First-principles data

r2SCAN-D4//ωB97X-D3(BJ) gives the electron-impact fragmentation of Zn(NCO)$_2$ gas into the positive ion Zn(NCO)⁺ and the negative ion NCO⁻ (remark: not checked against measurements) a 0 K thermochemical threshold energy of 9.93 eV. DFT (r2SCAN) predicts that R3m-phase InGaZnO$_4$ doped on the Ga site at Hf/(Hf + Ga) = 25 at.% (3.1×10²¹ Hf atoms/cm³) (crystal with separate Ga and Zn layers, neutral dopants in a periodic supercell, undoped r2SCAN lattice parameters, without SOC) (remark: not checked against measurements) has a v$_{doped}$/v$_{undoped}$ (band velocity at the Fermi surface, supercell folding corrected) of 1.03, a spectral weight of the unfolded band at the Fermi surface of 93 %, a fraction of the band's weight on hafnium at the Fermi surface of 1.9 % and a fraction of the band on the replaced host atom prior to doping, at the Fermi surface of 4.3 %. rev-vdW-DF2 predicts that the reaction cyclo[C(CH3)(SiCl2)CHCHCHCH]* → (MeCp)* + SiCl2* on Si-terminated ZrSi2(021) (axes c < a < b) has a breaking C-Si bond distance at the TS of 2.33 Å, a modulus of the imaginary harmonic frequency of the transition structure on a rigid slab of 118 cm^-1, a net atomic Bader charges summed over the adsorbate in the transition state of -0.82 e and a ZPE correction to the forward barrier of -0.02 eV. hybrid DFT (HSE06) predicts that a Si dangling bond (backed by two O and one Si) with As in place of the Si near the interface of SiO2 on Si(110) (a-SiO$_2$ side of interface 1, d = 1.4 Å) (remark: one site in one model; shallow levels aren't counted) has a thermodynamically stable charge state across the entire band gap of Si of 0.00 e. rev-vdW-DF2 predicts that the band of the Si-O stretch of O bonded to Mo and Si (mixed with the Mo-O stretch of O bonded to Mo and Si; motion of the slab's own bonds; one mode per cell) at the reacting site after the step O-H* + MoOCl4 → O-MoOCl3* + HCl on α-cristobalite SiO2(101) with 4.9 single silanols per nm² (1.6 nm² cell) (remark: not checked against measurements; the product may have lower forms) has an IR band intensity per simulation cell (electric field along the surface normal) of 470 km/mol. r2SCAN+rVV10 gives the ligand transfer F* + AlCl3 → Cl* + AlFCl2, which hands Cl to a top Al atom (originally bonded to 3 O and 3 F) on fluorinated (0001)-oriented alpha-phase Al$_2$O$_3$, fluorine areal density 15.3×10¹⁴ cm⁻² (1.37 nm² slab cell) (remark: a surface atom is also pulled from its site; the product has a lower form) a bond length of the newly formed Cl–Al bond in the product state of 2.05 Å. RPA@PBEsol//r2SCAN+rVV10 gives H$_2$S on an otherwise clean Ta(110) surface (molecular adsorbate, areal density 0.81 nm⁻²) (remark: not checked against measurements; at best metastable, as a reacted form is lower in r2SCAN+rVV10) an E$_{ads}$ (negative for stable adsorption) of -0.96 eV. DFT-PBEsol gives a 3-atom Ti cluster on Ru(0001), with a full layer of H in fcc hollows (lowest-energy motif found, surface reactions not excluded) (remark: the same calculation in r2SCAN+rVV10 missed its lab check; it reacts with the surface, and a lower structure may well be missing) a −E$_{form}$ per atom of the adsorbed cluster, relative to isolated adatoms (positive = stable) of 0.39 eV, an E/atom above the bulk metal of -0.31 eV and a binding energy per atom relative to free atoms (positive = bound) of 6.13 eV. DFT (r2SCAN) predicts that a Ge DB backed by three Ge atoms near the Ge(001)/GeO$_2$ interface (distance from interface 1 into the Ge: 0.8 Å) (remark: one site in one model; shallow levels aren't counted) has a thermodynamically stable charge state across the entire band gap of Ge of -1 e. optB88-vdW//rev-vdW-DF2 predicts that the reaction CH3CHCH2* → CH3CHCH* + H* on Si-terminated IrSi(011) (axes b < a < c) (remark: the same calculation in rev-vdW-DF2 missed its lab check) has an energy barrier for the surface reaction from the adsorbed initial state of 0.80 eV and a TS energy vs. gas-phase reactant of -0.30 eV. CCSD(T)//ωB97X-D3(BJ) gives the gas-phase dissociative ionization e⁻ + Hdmae → CH2NMe2 + CH2OH⁺ + 2 e⁻ (parent molecule: 2-dimethylaminoethanol) a 0 K thermochemical threshold energy of 10.92 eV. RPBE on rescaled r2SCAN geometries predicts that a free-standing (111) nanofilm (thickness 0.67 nm) of iridium [Fm-3m, #225] (3-layer slab) has an electronic density of states at the Fermi energy, N(E$_F$) of 1.36 states/(eV atom). scalar-relativistic CCSD(T) predicts that an isolated neutral Se–Tl atom pair (collision: head-on, energy: CM frame, electronic state: lowest found) (remark: not checked against measurements; lacks spin-orbit coupling, which matters here) has an internuclear separation at closest approach for E = 1 eV of 1.936 Å, an internuclear separation at closest approach for E = 3 eV of 1.850 Å, an internuclear separation at closest approach for E = 10 eV of 1.677 Å, an internuclear separation at closest approach for E = 30 eV of 1.457 Å and an internuclear separation at closest approach for E = 100 eV of 1.186 Å. RPBE on rescaled r2SCAN geometries predicts that a freestanding 0.58-nm-diameter nanowire oriented along the [010] direction of rhodium silicide [Pnma, #62] (6 atoms/cell, cell formula Rh$_3$Si$_3$) has an electronic density of states at the Fermi energy, N(E$_F$) of 0.544 states/(eV atom). DFT (LDA) predicts that monoclinic P21/c Hf$_{0.5}$Zr$_{0.5}$O$_2$ with 6.25% cation-site La doping and 1.56% of O sites vacant for charge compensation (Hf$_{15}$Zr$_{15}$La$_2$O$_{63}$ SQS supercell, one configuration, matched to the polar phase's (001) plane at -2% biaxial strain, own lowest-energy orientation) (remark: not checked against measurements) has a calculated band gap E$_g$ (counting any defect levels) of 3.50 eV. B2GP-PLYP-D3(BJ)//ωB97X-D3(BJ) gives the gas-phase dissociative ionization e⁻ + C6H5Cl → C6H4Cl (SMILES Clc1[c]cccc1) + H⁺ + 2 e⁻ (parent molecule: chlorobenzene) (remark: this method's mean absolute error is over its lab check's limit) a 0 K thermochemical threshold energy of 18.44 eV. HSE06 ΔSCF on r2SCAN+rVV10 geometries gives a C atom (in C3H9Si; bonded to 3 H and Si; one of 3 alike) of reacted SiMe3Cl (split into C3H9Si (on O) and Cl (on Zn)) on bare amorphous InGaZnO$_4$ substrate (adsorbate coverage of 0.86 per nm²) (remark: not checked against measurements; one small patch, and a learned potential made the glass; other products may be lower) a C 1s XPS chemical shift vs. C bonded to 3 H and one Si in gas-phase TMCS of 0.13 eV. r2SCAN with spin–orbit coupling + Boltzmann transport with a constant mean free path predicts that L12 Ni3Sn [Pm-3m] (r2SCAN structure) (remark: not checked against measurements) has a transverse orbital magnetoresistance Δρ/ρ at Bλ = 100 T nm (averaged over three axes) of 1.2 %, a transverse orbital magnetoresistance Δρ/ρ at Bλ = 1000 T nm (averaged over three axes) of 45 %, an orbital Δρ/ρ (B ∥ I, three-axis average, Bℓ = 100 T nm) of 0.49 % and an orbital Δρ/ρ (B ∥ I, three-axis average, Bℓ = 1000 T nm) of 9.6 %. DFT (r2SCAN) gives a C dopant on a Si site paired with a C dopant on a Si site in β-silicon nitride (charge +1, Cs symmetry, local vibrational mode: the highest of 5, mainly a stretch of N-C) a harm. freq. of 1303 cm^-1, a harmonic wavenumber for ¹²C → ¹³C isotopic substitution at both C sites of the defect of 1272 cm^-1 and a harmonic vibrational frequency with one ¹⁴N atom 1.37 Å from the defect's C replaced by ¹⁵N of 1292 cm^-1. r2SCAN+rVV10 gives a C atom (bonded to 2 H, C and Pd; one of 2 alike) of gaseous (allyl)(cyclopentadienyl)palladium (PdCp(allyl)) (molecule in isolation) a C–H bond length of 1.08 Å, a C–C bond length of 1.42 Å and a C–Pd bond length of 2.13 Å. DFT (r2SCAN) gives P in an interstitial position in nickel monoaluminide [Pm-3m, #221] (p(PH$_3$) = p(H$_2$) = 1 bar, assuming no compound formation) (remark: not checked against measurements) a base-10 logarithm of the solid solubility of phosphorus at 100 °C in atoms per matrix atom of -55.7, a base-10 logarithm of the solid solubility of phosphorus at 400 °C in atoms per matrix atom of -30.2 and a base-10 logarithm of the solid solubility of phosphorus at 800 °C in atoms per matrix atom of -18.2. hybrid DFT (HSE06) gives an O atom (bonded to 1 Al at 1.85 Å and 3 Zr at 2.07 to 2.52 Å; 0.6 Å into the amorphous ZrO2 from the interface) in a stack of amorphous ZrO2 on amorphous Al2O3 (remark: one small model of the interface) a net charge on O from ground-state IAO population analysis of -0.83 e. DFT (LDA) predicts that wurtzite AlN doped with 16.7% In on the cation sites ((0001) film, -3% biaxial strain, one Al$_{40}$In$_8$N$_{48}$ SQS, single-domain) (remark: not checked against measurements) has a stiffness coefficient C11 of 404 GPa, a stiffness coefficient C12 of 178 GPa, a stiffness coefficient C13 of 118 GPa, a stiffness coefficient C33 of 434 GPa and a stiffness coefficient C44 of 87 GPa. r2SCAN+rVV10 gives wurtzite Al$_{0.741}$Mg$_{0.130}$Hf$_{0.130}$N, 180° domain wall, (10-10) wall plane (IDB* (zigzag) domain wall, one random supercell of 216 sites, no configurational averaging) (remark: not checked against measurements) a wall energy of 175 mJ/m² and a mean energy barrier for one-step propagation of a planar domain wall of 345 mJ/m². B2GP-PLYP-D3(BJ)//ωB97X-D3(BJ) predicts that the electron-attachment-induced fragmentation of vapor-phase InI$_2$ into InI⁻ and neutral I (remark: not checked against measurements) has a 0 K thermochemical threshold energy of 0.37 eV. r2SCAN+rVV10 predicts that SiCl4 adsorbed on Si0.5Ge0.5(100)-(2×1), with one Cl on each dimer atom (coverage 0.82 per nm², intact) (remark: one random arrangement of the alloy) has a closest nonbonded Cl···Cl contact between adsorbate and surface of 3.60 Å and a largest change in d(Si–Cl) from the free to the adsorbed molecule of 0.003 Å. optB88-vdW//rev-vdW-DF2 predicts that an adlayer of OH on Mo(111) (1.2 nm² cell) has a mean reaction energy per adsorbate for forming the adlayer from H$_2$O(g) and H$_2$(g), at 0.8 nm⁻² of -1.33 eV, a mean reaction energy per adsorbate for forming the adlayer from H$_2$O(g) and H$_2$(g), at 3.3 nm⁻² of -1.47 eV, a mean reaction energy per adsorbate for forming the adlayer from H$_2$O(g) and H$_2$(g), at 5.8 nm⁻² of -1.44 eV, a mean reaction energy per adsorbate for forming the adlayer from H$_2$O(g) and H$_2$(g), at 7.5 nm⁻² of -1.45 eV, a mean reaction energy per adsorbate for forming the adlayer from H$_2$O(g) and H$_2$(g), at 9.2 nm⁻² of -1.39 eV and a mean reaction energy per adsorbate for forming the adlayer from H$_2$O(g) and H$_2$(g), at 11.6 nm⁻² of -1.24 eV. RPBE//rev-vdW-DF2 gives Al(CH$_3$)I* on γ-TiAl(110) with Al termination (remark: the same calculation in rev-vdW-DF2 missed its lab check) a formation energy w.r.t. Al(s) + CH$_4$(g) + HI(g) + H$_2$(g) of -1.16 eV. PBE0-D3(BJ)//ωB97X-D3(BJ) gives the gas-phase dissociative ionization e⁻ + PI3 → PI2⁺ + I + 2 e⁻ (remark: not checked against measurements) a 0 K thermochemical threshold energy of 10.05 eV. DFT (LDA) gives rhombohedrally stacked 8-layer WSe$_2$ with the layer sequence AbA BcB CaC AbA BcB CaC AbA BcB (site letters run upward through the stack, cations lowercase and anions uppercase) (remark: not checked against measurements) an electrostatic potential offset of layer 2 relative to layer 1 (averaged over each layer's atoms, layers labelled from the bottom) of -52.1 mV, an electrostatic potential offset of layer 3 relative to layer 2 (averaged over each layer's atoms, layers labelled from the bottom) of -65.8 mV, an electrostatic potential offset of layer 4 relative to layer 3 (averaged over each layer's atoms, layers labelled from the bottom) of -65.7 mV, an electrostatic potential offset of layer 5 relative to layer 4 (averaged over each layer's atoms, layers labelled from the bottom) of -65.5 mV, an electrostatic potential offset of layer 6 relative to layer 5 (averaged over each layer's atoms, layers labelled from the bottom) of -65.6 mV and an electrostatic potential offset of layer 7 relative to layer 6 (averaged over each layer's atoms, layers labelled from the bottom) of -65.7 mV. RPBE//rev-vdW-DF2 predicts that the reaction Ti(CH3CH(CH3)O)2* + H* → Ti(CH3CH(CH3)O)* + CH3CH(CH3)OH* on Si-terminated C49-TiSi2(021) (axes a < c < b) (remark: the surface itself rearranges; only an estimate, as no saddle converged) has an E$_{act}$ vs. separately adsorbed reactants of 1.11 eV. scalar-relativistic r2SCAN predicts that an isolated neutral Ni–Hg atom pair (lowest state found, repulsive part of V(R), classical collision of moving Hg with stationary Ni, lab-frame projectile energy) (remark: not checked against measurements) has a S$_n$ at 442 eV of 712 eV Å², a S$_n$ at 1325 eV of 1360 eV Å², a S$_n$ at 4418 eV of 2560 eV Å² and a S$_n$ at 13253 eV of 4300 eV Å².